DFT results

transition-state theory on ωB97M-V//r2SCAN+rVV10 run on amorphous HfO2 with 6.7 OH per nm², reaction O-H* + MoO2Cl2 → O-MoO2Cl* + HCl at a full inhibitor layer of butylphosphonic acid (bound by BuPO3H2 + OH* → PC4H10O3* + H2O; 3.3 per nm²), 1.19 nm² cell, gas at 10 Pa (remark: not checked against measurements; one patch of a glass that a learned potential made; with estimated vibrations) finished: log10 k_fwd (k_fwd in s⁻¹, adsorbed reactant) at 400 °C = 7.0
transition-state theory on optB88-vdW//r2SCAN+rVV10 run on amorphous Al2O3 with 7.2 OH per nm², reaction OctSH → C8H17S* + H* (by S-H scission; OctSH = 1-octanethiol), 2.22 nm² cell, gas at 10 Pa (remark: r2SCAN+rVV10 missed its lab check on sticking probabilities; one patch of a glass that a learned potential made; the slab has a lower form; with estimated vibrations) finished: log10 k_fwd (k_fwd in s⁻¹, adsorbed reactant) at 250 °C = 6.1